## V_O–S complex near the a-SiO₂/a-InGaZnO₄ interface, at a depth of 0.3 Å in amorphous SiO₂ from interface 1
r2SCAN results
remark: one site in one model; shallow levels aren't counted; includes a wider rearrangement of the stack; a charge that is stable in HSE06 wasn't tried in r2SCAN; its depth differs with its charge
stable charge state at the VBM of amorphous InGaZnO₄: 2 e
q(E_F = E_CBM), a-InGaZnO₄: 0.00 e